Simulation summary

| compound | space group | case | theory | remark | result |
|---|---|---|---|---|---|
| Au3ZnAl2 | #123 | - | GAM | - | volume per atom 16.6 Å³ per atom |
| Al3PAs2 | P63mc | -1% uniaxial strain along [1-100] | PBEsol | without LO-TO splitting | maximum zone-center phonon frequency (no LO-TO splitting) 448 cm-1 |
| LaFBr2 | #194 | - | r2SCAN+D3(BJ) | - | min. optical phonon freq. at Γ (imag. as negative) 17.53 cm-1 |
| CrCu5 | #65 | - | PBEsol | doubtful: it relaxed to a cell whose proportions differ from the given one's by over 8% | formation enthalpy 0.18 eV atom⁻¹ |